Calculated properties

We ran r2SCAN on a Ga atom (bonded to 5 O; 3.82 Å from the defect) at interstitial H (charge -1; as H on metal; nearest metals Zn at 1.7 Å, In at 2.1 Å, Zn at 2.9 Å, Ga at 3.0 Å and In at 3.2 Å) in amorphous InGaZnO4 (remark: not checked against measurements; a learned potential made the glass; usually not the lowest form at this charge; includes a lasting rearrangement of the glass; without the cell's charged background, about 0.2 eV higher per unit of positive charge; with the core hole its sign may differ) and found that its initial-state Ga 1s binding-energy shift (relative to its element's mean in the defect-free film) is 0.39 eV and its initial-state Ga 1s binding-energy shift (relative to the same atom without the defect) is -0.02 eV.